DFT results

With MS0, we obtain for VCr<sub>4</sub>Al (F-43m) a DOS within ~0.4 eV of E<sub>F</sub> of 0.559 states/eV per atom.

Calculations on HfNb<sub>2</sub>P(010) surface (Cmcm) (slab thickness = 14.7 Å) with PBEsol yield a DOS within ~0.2 eV of E<sub>F</sub> of 0.702 states/eV per atom.

Calculations on Al<sub>Zn</sub> in Ba<sub>3</sub>Zn<sub>2</sub>Sn<sub>2</sub> (C2/m) (substituted fraction x = 1/8) with PET-OMAD-S (machine-learned potential) yield a substitution energy of 0.0 eV.

With HSE06, we obtain for Au<sub>Pt</sub> (12-fold site) in Pt<sub>5</sub>Sn<sub>2</sub> (P4/mmm) (substituted fraction x = 1/20) a substitution energy of 0.7 eV.

With HSE06, we obtain for Ba<sub>2</sub>AuP (R-3m) an E<sub>f</sub> of -1.0 eV atom⁻¹.

Calculations on D1a WNi<sub>4</sub>(101) surface (slab thickness = 11.9 Å) with r²SCAN yield an E<sub>surf</sub> of 3.1 J m-2.

With PET-OMAD-S (machine-learned potential), we obtain for CaZnPH (P6<sub>3</sub>mc) an average volume per atom of 16 Å³/atom.

Calculations on HfFeGe(001) surface (P4/nmm) (slab thickness = 18.7 Å) with r²SCAN yield a DOS within ~0.2 eV of E<sub>F</sub> of 0.417 states/eV per atom.

With r²SCAN+rVV10, we obtain for a neutral Pd-on-Ni antisite (next to 10 Ni and 2 Pt) in PtPdNi3 (C2/m) (30-atom cell, from the pure elements) (remark: doubtful: it includes the strain energy of another functional's geometry) a defect formation energy of 0.1 eV.

Calculations on the (100) surface of Cs2N3Br (P4/mbm) (6.3 Å film) with HSE06 yield an E<sub>surf</sub> of 0.1 J m-2.

Calculations on Pb<sub>Al</sub> in La<sub>2</sub>ScAlO<sub>6</sub> (P2<sub>1</sub>/c) (substituted fraction x = 1/4) with LDA yield a calculated max. energy gap near E<sub>F</sub> of 2.194 eV and a calculated HOMO-LUMO energy gap ΔE<sub>HL</sub> of 0.000 eV.

With MACE-MPA-0 (machine-learned potential), we obtain for Va<sub>S</sub><sup>0</sup> (site 2 of 2) in a sheet of Pt<sub>3</sub>TeS<sub>4</sub>Se (36-atom supercell, elemental reference states) a defect formation energy of 1.9 eV.